First-principles data

* a-SiOₓ (x = 1.5, Si44O66 model), reaction Si-Si + HCl → Si-Cl + H-Si of one molecule with one Si-Si bond, post-reaction, one 2.31 Å Si–Si bond taken as typical, attacked Si bonded to 1 O and 3 Si, leaving Si to 3 O and 1 Si angled at 105°, 111°, 116° from the bond: r2SCAN+rVV10 (remark: the glass is a bond-switching model) distance d between the Si at the site of attack and the leaving Si 4.08 Å, Si–Cl_mol distance at the attacked Si 2.09 Å, distance between the Cl of the molecule and the transferred H 5.38 Å, internuclear distance r from the migrating H to the leaving-group Si 1.46 Å